LAK on r2SCAN geometries predicts that a Ga atom (bonded to 5 O; 2.42 Å from the defect) at interstitial H (charge +1; as a hydroxyl; nearest metals Ga at 2.4 Å, Zn at 2.5 Å, Ga at 2.5 Å, Ga at 2.8 Å and In at 2.9 Å) in amorphous InGaZnO_x (In/Ga/Zn molar ratio 2/2/1) (remark: such values missed their lab check; a learned potential made the glass; includes a lasting rearrangement of the glass) has a C_Q(⁷¹Ga) of 16.9 MHz.

r2SCAN+rVV10 on rescaled r2SCAN geometries predicts that the hydrogen interstitial in V2N in P-31m (p(H2) = 1 bar, compound formation neglected) (remark: not checked against measurements) has a common logarithm of the equilibrium H-to-host atom ratio in solid solution at 100 °C of -2.3, a common logarithm of the equilibrium H-to-host atom ratio in solid solution at 400 °C of -3.1 and a common logarithm of the equilibrium H-to-host atom ratio in solid solution at 800 °C of -3.4.

transition-state theory on optB88-vdW//r2SCAN+rVV10 gives methylsilane adsorbed on amorphous Si2N2O with 1.7 NH2, 3.4 OH and 3.4 NH per nm² (1.18 nm² cell) (remark: not checked against measurements; one patch of a glass that a learned potential made; the slab has a lower form) an Arrhenius Ea for molecular desorption at 250 °C of 0.37 eV, a log10 of the molecular desorption rate constant in s⁻¹ at 150 °C of 10.6, a log10 of the molecular desorption rate constant in s⁻¹ at 250 °C of 11.5, a log10 of the molecular desorption rate constant in s⁻¹ at 350 °C of 12.1 and a log10 of the molecular desorption rate constant in s⁻¹ at 450 °C of 12.4.

B2GP-PLYP-D3(BJ)//ωB97X-D3(BJ) gives the gas-phase dissociative electron attachment e⁻ + SiH3(OEt) → SiH3 + OEt⁻ (remark: not checked against measurements) a reaction threshold energy from thermochemistry at 0 K of 3.09 eV.

transition-state theory on HSE06-D3(BJ)//r2SCAN+rVV10 predicts that methoxo(methyl)bis(methylcyclopentadienyl)hafnium adsorbed on a full inhibitor layer of butanethiol (bound by BuSH + OH* → C4H9S* + H2O; 3.3 per nm²), less one molecule per cell, on amorphous HfO2 with 6.7 OH per nm² (1.19 nm² cell) (remark: not checked against measurements; one patch of a glass that a learned potential made; with estimated vibrations) has an Arrhenius Ea for molecular desorption at 250 °C of 0.89 eV, a log10 of the molecular desorption rate constant in s⁻¹ at 150 °C of 8.1, a log10 of the molecular desorption rate constant in s⁻¹ at 250 °C of 10.1 and a log10 of the molecular desorption rate constant in s⁻¹ at 350 °C of 11.5.

r2SCAN meta-GGA predicts that rhenium on the silicon site in α-quartz SiO2 in P3221 (M_tot = 4 μ_B at q = -1, M_tot = 3 μ_B at q = -2, metastable state at q = -2) (remark: the spin is unsure; a lower electronic state was found; one vibration describes it poorly; such values missed their lab check) has a mean number of phonons emitted (Huang–Rhys factor) on relaxing in charge state -1 from the charge -2 geometry of 140, an effective phonon energy ħΩ in charge state -1, along the -1/-2 configuration coordinate of 18 meV, a mean number of phonons emitted (Huang–Rhys factor) on relaxing in charge state -2 from the charge -1 geometry of 40, an effective phonon energy ħΩ in charge state -2, along the -1/-2 configuration coordinate of 23 meV and a PL FWHM (0 K, hole capture, initial charge -2) of 0.58 eV.

r2SCAN+rVV10 predicts that Sc- and V-codoped o-ZrO2 (Pca2₁), Sc at 9.38% and V at 9.38% of the cation sublattice (zero stress, one Zr26Sc3V3O64 special quasirandom structure (SQS)) has a mean Bader net atomic charge on scandium of 2.13 e, a mean Bader net atomic charge on zirconium of 2.69 e, a mean Bader net atomic charge on vanadium of 2.35 e and a mean Bader net atomic charge on oxygen of -1.30 e.

DFT (PBEsol) gives La2O3 in P-3m1 (A-type structure, in shear on (11-20) along [0001], other stresses relaxed) (remark: the indices depend on the axes' setting, which may be turned 180° about c from the usual one) a shear component of the Cauchy stress at an imposed shear strain of 1.4% of 0.62 GPa, a shear component of the Cauchy stress at an imposed shear strain of 3.5% of 1.52 GPa, a shear component of the Cauchy stress at an imposed shear strain of 7% of 2.97 GPa, a shear component of the Cauchy stress at an imposed shear strain of 10.5% of 4.22 GPa, a shear component of the Cauchy stress at an imposed shear strain of 14% of 5.16 GPa and a shear component of the Cauchy stress at an imposed shear strain of 17.5% of 5.63 GPa.

r2SCAN+rVV10 gives the band of the rock of CH3 bonded to Si (the highest in wavenumber of 3 such; one mode per cell) at the reacting site after the step SiMe3(NMe2) → SiMe3* + NMe2* on bare AlN(10-10) (0.9 nm² surface cell) (remark: the product may have lower forms) a harmonic normal-mode frequency of 869 cm-1.

TASK on r2SCAN geometries predicts that Ge:C (Fd-3m, 3.12 at.% substitutional, N_C = 1.4×10²¹ cm⁻³) (periodic dopants in the neutral charge state, undoped r2SCAN lattice vectors, spin-orbit effects omitted, bottom of the conduction band taken at L) (remark: not checked against measurements) has a free-carrier-to-dopant ratio n_free/N_dop (carriers in host bands) of 0.00.

r2SCAN+rVV10 gives the reaction S(g) → S(surface) on initially bare RuAl(110), after adsorbing 4.0 S per nm² (1.00 nm² cell) (remark: this method missed its lab check; r2SCAN+rVV10's magnetism here may be an artefact) a coverage-averaged reaction energy, 0 → this coverage of -5.62 eV.

transition-state theory on RPBE//r2SCAN+rVV10 predicts that the reaction Si2H6(g) → Si2H5* + H* (dissociative adsorption) at the two atoms of one dimer (bare Si and bare Si) on clean 2×1-reconstructed Si(001) surface with one C impurity just beneath the reaction site (2.36 nm² supercell) (remark: r2SCAN+rVV10 missed its lab check on barriers) has a log10 of the gas-surface reaction rate in s⁻¹ per free site at a reactant gas pressure of 1 Torr and 400 °C of -0.8, a log10 of the gas-surface reaction rate in s⁻¹ per free site at a reactant gas pressure of 1 Torr and 600 °C of -0.2, a log10 of the gas-surface reaction rate in s⁻¹ per free site at a reactant gas pressure of 1 Torr and 800 °C of 0.2 and a log10 of the gas-surface reaction rate in s⁻¹ per free site at a reactant gas pressure of 1 Torr and 1000 °C of 0.5.

HSE06 (relaxed in HSE06) gives interstitial O in amorphous In-Ga oxide (In:Ga = 1:2) (at a site where it rests at charge 0 as a peroxide ion, with O bonded to Ga at 1.95 Å, In at 2.36 Å, and O bonded to Ga at 1.91 Å, In at 2.17 Å, Fermi level at the conduction band minimum, against ½O2) (remark: a learned potential made the glass; not checked against measurements, and a related check on crystals missed; one site in one model) a formation energy in charge state 0 of 1.32 eV.

DFT (PBEsol) predicts that Al-doped rutile TiO2 with 2 Al replacing Ti and 1 O vacancy per 16 formula units (MoO2-clamped (101) epitaxial film, most stable arrangement identified, space group P1, ideal rutile axis convention, fixed-strain monodomain values at 0 K) (remark: the same calculation in r2SCAN+rVV10 missed its lab check; the rutile cell can't hold a distortion that may lower it; for one orientation of the dopants; seems to include a switch that may be irreversible; the cell is polar, so this may be a frozen ferroelectric's response; r2SCAN+rVV10 missed a lab check of how strain shifts anatase's soft mode; undoped rutile TiO2 comes out much too soft) has an electric-field-induced polarisation at 1 MV/cm along the softer of the two film-normal directions of 21.00 μC cm⁻² and a capacitive energy density at 1 MV/cm (E ⊥ film plane, softer bias direction) of 7.48 J/cm³.

r2SCAN+rVV10 gives the 180° domain wall on (10-10) in R3c LiNbO3 (the X wall, at -3% biaxial strain across the polar axis) (remark: not checked against measurements) a polarization jump across the domain wall of 179.8 μC cm⁻², a domain-wall expansion (wall-normal) of 1 pm and a largest Bloch-like polar displacement in the wall of 0.000 Å.

scalar-relativistic CCSD(T) predicts that the isolated neutral Al–Br diatomic system (lowest state found, referenced to the free atoms) (remark: not checked against measurements) has an interatomic potential at 1.1 Å of 56.83 eV, an interatomic potential at 1.2 Å of 37.95 eV, an interatomic potential at 1.3 Å of 24.40 eV, an interatomic potential at 1.4 Å of 14.75 eV, an interatomic potential at 1.5 Å of 8.015 eV and an interatomic potential at 1.6 Å of 3.409 eV.

r2SCAN with semicore states predicts that an O atom (bonded to 1 In, 2 Ga and 1 Zn at 1.86 to 2.26 Å) in amorphous In-Ga-Zn oxide (In:Ga:Zn = 1:3:2) (defect-free, quenched sample 3) (remark: such values missed their lab check; a learned potential made the glass) has a ¹⁷O quadrupolar coupling constant C_Q of -2.63 MHz.

PBE0-D3(BJ)//ωB97X-D3(BJ) gives gaseous Ge(dmamp)2 (name: bis(1-dimethylamino-2-methyl-2-propoxo)germanium) (remark: not checked against measurements) a vertical IE of 6.87 eV and an IE_ad of 6.17 eV.

harmonic transition-state theory on r2SCAN+rVV10//rev-vdW-DF2 gives the reaction Ti(CH3)2(Cp)* → Ti(CH3)2* + (Cp)* on Si-terminated C54-TiSi2(111) (remark: the same calculation in rev-vdW-DF2 missed its lab check on barriers; the surface itself rearranges; the path may rise further; only an estimate, as no saddle converged) a log10 of the backward rate constant in site⁻¹ s⁻¹ at 300 °C and unit coverages of 6.0.

r2SCAN+rVV10 gives vacancy-compensated Ba-doped Pca2₁ ZrO2, Ba on 6.25% of cation sites and vacancies on 3.12% of O sites ((001) thin film under -2% biaxial strain, one quasirandom Zr30Ba2O62 supercell) an ECN of Ba of 6.7, a d_mean(Ba), bond length of 2.597 Å, an ECN of Zr of 6.5, a d_mean(Zr), bond length of 2.126 Å, an ECN of O of 3.2 and a d_mean(O), bond length of 2.126 Å.

HSE06 on r2SCAN+rVV10 geometries gives Pbcn-phase HfO2 with Yb substituting 6.25% of the cations, compensated by O vacancies at 1.56% of O sites (zero stress, one Hf30Yb2O63 special quasirandom structure (SQS)) (remark: not checked against measurements) an E − E_Pca2_1 of 30.0 meV per formula unit.

RPBE on rescaled r2SCAN geometries predicts that a free-standing 1.47 nm diameter [100] nanowire of IrAl in Pm-3m (periodic Al19Ir19 cell of 38 atoms, current parallel to the wire, at 300 K) (remark: not checked against measurements) has a ballistic conductance of 15.0 G₀, a ballistic conductance normalised to cross-sectional area of 0.668 ×10¹⁵ S/m², an area-normalized ballistic conductance relative to bulk of 1.94 and a conductivity relative to bulk at the same constant relaxation time of 1.58.

transition-state theory on rev-vdW-DF2//r2SCAN+rVV10 gives the etch step (*Si)GeH2F + HCl(g) → *SiH + GeH2ClF(g) (HCl breaking the last Ge-Si back bond) on (111) surface of silicon with every outermost atom terminated by a single hydrogen atom (cell area 1.15 nm²) (remark: r2SCAN+rVV10 missed its lab check on barriers) a log₁₀[r(1 Torr, 25 °C)/s⁻¹] for reaction from the gas phase (r per free site) of -16.5, a log₁₀[r(1 Torr, 250 °C)/s⁻¹] for reaction from the gas phase (r per free site) of -8.5, a log₁₀[r(1 Torr, 600 °C)/s⁻¹] for reaction from the gas phase (r per free site) of -4.1, a log10(k/s⁻¹) for barrier crossing from the adsorbed state at 25 °C of -11.5, a log10(k/s⁻¹) for barrier crossing from the adsorbed state at 250 °C of -1.6 and a log10(k/s⁻¹) for barrier crossing from the adsorbed state at 600 °C of 3.7.

rev-vdW-DF2 gives an ordered monolayer of the phosphonic acid C12H11O3P (R-PO(OH)2 → RPO3H* + H*, R = biphenyl-4-yl, H* on a surface anion) on pristine anatase TiO2(101) (remark: this kind of calculation missed its lab check; at one density or more, not every molecule is bonded to the surface; at one density or more, protons moved, so the layer isn't quite the equation's product) a most stable coverage by energy per molecule (among 2.58, 3.45 and 5.17) of 3.45 molecules/nm².